DFT results

NbMo(100) surface in No. 129, slab thickness = 9.0 Å by DFT (LDA) (remark: doubtful: it includes the strain energy of another functional's geometry) → surface energy 2.89 J/m²
NiCu2(10-11) surface in No. 164, slab thickness = 10.2 Å by HSE12s (remark: doubtful: it includes the strain energy of another functional's geometry) → surface energy 1.36 J/m²
TaCo3 in I4/mmm, (100) surface, 9.0 Å film by DFT (PBEsol) → surface energy 3.26 J/m²
HfTiN2 in Pmmn, (010) surface, 6.6 Å film by DFT (PBEsol) → surface energy 1.59 J/m²
K2PbSn2Se4(010) surface in No. 12, slab thickness = 6.2 Å by MACE-MPA-0+D3(BJ) (machine-learned potential) → surface energy 0.49 J/m²
Hf2RuZn(110) surface in No. 123, slab thickness = 13.6 Å by DFT (LDA) (remark: doubtful: it includes the strain energy of another functional's geometry) → surface energy 2.07 J/m²
Ca3Mg3In2(10-10) surface in No. 189, slab thickness = 13.9 Å by PET-OMat-S (machine-learned potential) → surface energy 0.74 J/m²
Ti2Ta2C3(001) surface in No. 12, slab thickness = 15.5 Å by DFT (r2SCAN) → surface energy 2.39 J/m²
BaCaAu2As2 in P-3m1, (11-20) surface, 4.5 Å film by optB88-vdW (remark: doubtful: it includes the strain energy of another functional's geometry) → surface energy 0.88 J/m²
Sc2CrF8(110) surface in No. 12, slab thickness = 5.1 Å by r2SCAN+rVV10 → surface energy 0.75 J/m²
Ni3GeSi(11-20) surface in No. 187, slab thickness = 5.7 Å by DFT (PBEsol) → surface energy 1.80 J/m²
Mg3Ag3Zn2(010) surface in No. 71, slab thickness = 11.2 Å by HSEsol (remark: doubtful: it includes the strain energy of another functional's geometry) → surface energy 0.94 J/m²